DFT results

formula	space group	theory	remark	result
orthorhombic SnY3S2	Immm, no. 71	r2SCAN meta-GGA	-	CIE 1976 lightness 65; CIELAB a* (+ red, − green) 1; b* value -2; C* value in CIELAB color space 2
Ca2RhCuSn4	Amm2	r2SCAN meta-GGA	metallic, and in good metals electrons carry most of the heat	K/G 2.19; longitudinal speed of sound 3.94 km s⁻¹; transverse wave speed cT 2.10 km s⁻¹; Debye velocity 2.34 km s⁻¹; Debye temperature 247 K; minimum lattice thermal conductivity κ_min 0.57 W/m-K